## monoclinic gallia, Pᵢ, defect charge +5, conc. 1E20 cm-3, w/o free-carrier scattering, directional avg.
PBEsol (partly with r²SCAN force constants) + T-matrix and Boltzmann transport results
remark: the same calculation in r2SCAN missed its lab check on dopants that give free carriers; the defect's scattering is probably a little low; rough, as a distortion around the defect is nearly unstable
lattice thermal conductivity at 300 K (free paths limited by boundaries to 20 nm): 3.75 W/(m K)
lattice thermal conductivity at 300 K (free paths limited by boundaries to 100 nm): 4.97 W/(m K)
lattice thermal conductivity at 300 K (free paths limited by boundaries to 1000 nm): 6.47 W/(m K)

## rhombohedral IGZO (space group R3m), Fe_In, ordered cell, q = +1, 4 unpaired spins, no phonon-electron scattering, isotropic average
r²SCAN + T-matrix and Boltzmann transport results
remark: this method missed its lab check on dopants that give free carriers; the defect's scattering is probably a little low; leaves out scattering by the defect's spin or reorientation; the change in the bonds probably reaches beyond the atoms calculated; the real, disordered material conducts heat much less well
lattice thermal conductivity at 300 K (1e17 defects/cm³): 24.0 W/(m K)
lattice thermal conductivity at 300 K (1e18 defects/cm³): 23.9 W/(m K)
lattice thermal conductivity at 300 K (1e19 defects/cm³): 23.4 W/(m K)
lattice thermal conductivity at 300 K (1e20 defects/cm³): 19.9 W/(m K)
lattice thermal conductivity at 300 K (1e21 defects/cm³): 11.6 W/(m K)